Formula, Symmetry, Method, Result
tetragonal MgMnSn, "P4/nmm, #129", PET-OMat-S (machine-learned potential), shear modulus (Hill average) 18.33 GPa; Young's modulus (Hill average) 47.38 GPa; highest zone-centre vibration of the computed cell 224.2 cm⁻¹; Poisson's ratio (Hill average) 0.292; longitudinal speed of sound in a polycrystal 3.384 km/s; transverse speed of sound in a polycrystal 1.833 km/s
orthorhombic Ba4AsCl5, "Immm, #71", PET-OMat-S (machine-learned potential), shear modulus (Hill average) 12.02 GPa; Young's modulus (Hill average) 30.63 GPa; highest zone-centre vibration of the computed cell 175.2 cm⁻¹; Poisson's ratio (Hill average) 0.274; longitudinal speed of sound in a polycrystal 3.306 km/s; transverse speed of sound in a polycrystal 1.844 km/s
tetragonal indium phosphate, "I41/amd, #141", LDA, shear modulus (Hill average) 66.91 GPa; Young's modulus (Hill average) 177.8 GPa; elastic constant C11 277.9 GPa; elastic constant C12 52.59 GPa; elastic constant C13 141.4 GPa
HfZr3CN2, Imm2, MACE-MPA-0 (machine-learned potential), shear modulus (Hill average) 122.3 GPa; Young's modulus (Hill average) 306.5 GPa; Poisson's ratio (Hill average) 0.254; longitudinal speed of sound in a polycrystal 6.667 km/s; transverse speed of sound in a polycrystal 3.831 km/s; elastic Debye temperature 525.4 K
rhombohedral HgZn4S2Te3, "R3m, #160", MACE-MPA-0 (machine-learned potential), shear modulus (Hill average) 17.38 GPa; Young's modulus (Hill average) 45.86 GPa; elastic constant C11 65.07 GPa; elastic constant C12 28.87 GPa; elastic constant C13 25.92 GPa; elastic constant C33 93.22 GPa
orthorhombic RuRh3Al4, "Pmmm, #47", SevenNet-l3i5 (machine-learned potential), shear modulus (Hill average) 68.09 GPa; Young's modulus (Hill average) 183.9 GPa; Poisson's ratio (Hill average) 0.350; longitudinal speed of sound in a polycrystal 6.097 km/s; transverse speed of sound in a polycrystal 2.925 km/s; elastic Debye temperature 411.2 K
monoclinic InGaAl2P2Sb2, "Pm, #6", PET-MAD-S 1.6 (machine-learned potential), shear modulus (Hill average) 31.59 GPa; Young's modulus (Hill average) 80.46 GPa; highest zone-centre vibration of the computed cell 422.9 cm⁻¹; energy of mixing from GaAlPSb and InAlPSb in the Pmc21 structure 11.34 meV/atom; Poisson's ratio (Hill average) 0.274; Vickers hardness (empirical estimate) 4.770 GPa
tetragonal barium indate, "P4/mmm, #123", SevenNet-l3i5 (machine-learned potential), shear modulus (Hill average) 25.69 GPa; Young's modulus (Hill average) 70.56 GPa; elastic constant C11 141.0 GPa; elastic constant C12 134.6 GPa; elastic constant C13 48.83 GPa; elastic constant C33 121.6 GPa